HSE06+D3(BJ) predicts that monoclinic GaIn3Se3Te (Cm, monoclinic) (remark: doubtful: it includes the strain energy of another functional's geometry) has a relative energy taking the Pm atomic ordering with 39% unlike-species pairs as zero of 2.041 meV atom⁻¹.